DFT-r2SCAN predicts that a neutral F interstitial in BaLaNO (Pmc21) (32-atom cell) has a largest atomic spin magnetic moment of 0.131 μ_B.
DFT-r2SCAN gives BaLaMnNbO6 (P1) (remark: not the ground state) a largest atomic spin magnetic moment of 4.301 μ_B.
SOGGA11 predicts that Co3B2O6 kotoite (remark: not the ground state) has a largest atomic spin magnetic moment of 2.653 μ_B.
HSE12s predicts that MnAsSe4 (P-1) has a largest atomic spin magnetic moment of 3.914 μ_B.
DFT-r2SCAN predicts that CrZnSF5 (P1) has a largest atomic spin magnetic moment of 2.540 μ_B.
r2SCAN+rVV10 gives VB2F8 (C2/m) a largest atomic spin magnetic moment of 2.451 μ_B.
DFT-PBEsol predicts that rhenium at the scandium position in orthorhombic perovskite yttrium orthoscandate (sublattice concentration 1/8) (remark: doubtful: two programs disagree under PBEsol) has a largest atomic spin magnetic moment of 1.106 μ_B.
DFT-r2SCAN predicts that a (110)-oriented slab of HfCu2In (~9 Å thick, outermost Cu replaced by Co) (remark: doubtful) has a largest atomic spin magnetic moment of 1.116 μ_B.
DFT-HSE06 predicts that the TlFeBr4(001) surface (Pnna) (15.2 Å thick film) (remark: not the ground state) has a largest atomic spin magnetic moment of 4.003 μ_B.
r2SCAN+D3(BJ)-ATM gives the (001) surface of VSiO3 (C2/c) (7.4 Å film) (remark: not the ground state) a largest atomic spin magnetic moment of 2.279 μ_B.
DFT-r2SCAN predicts that Rb2OsF6 (Fm-3m) has a largest atomic spin magnetic moment of 1.183 μ_B.
r2SCAN+D3(BJ)-ATM gives a neutral chlorine vacancy defect (2-fold site) in KAgCl3 (C2/c) (cell size N_atoms = 30) a largest atomic spin magnetic moment of 0.223 μ_B.
DFT-r2SCAN gives the (110) surface of V2Au3 (P4/nmm) (7.0 Å film) (remark: not the ground state; doubtful) a largest atomic spin magnetic moment of 2.478 μ_B.
vdW-DF2 predicts that the Cs2MnCl6(110) surface (Fm-3m) (14.3 Å thick film) has a largest atomic spin magnetic moment of 2.781 μ_B.
revTPSS predicts that an atomically thin sheet of Cr2Se2ClI (Pmm2) (thickness of 2 layers) has a largest atomic spin magnetic moment of 3.043 μ_B.
TM gives CmCdO2 (P4/mmm) a largest atomic spin magnetic moment of 6.592 μ_B.